HSE06 hybrid DFT gives the zinc–nitrogen complex (ZnSn–NO) in tetragonal rutile SnO₂ (charge 0, spin 1/2, about C1 symmetry, nucleus: Sn with 5 O at 2.02 to 2.11 Å and 1 N at 2.16 Å, 2.16 Å from the atom with the most spin) (remark: the isotropic part lacks core polarization) an a_iso(¹¹⁹Sn) of 303 MHz and an anisotropic ¹¹⁹Sn hyperfine coupling constant b (A∥ = a + 2b) of 9.37 MHz.